crystal; symmetry; theory; shear modulus [GPa]; Young's modulus [GPa]
Ti₈Os₄Ir₈Ge₃Si₅; #160; DFT (r2SCAN); 111; 287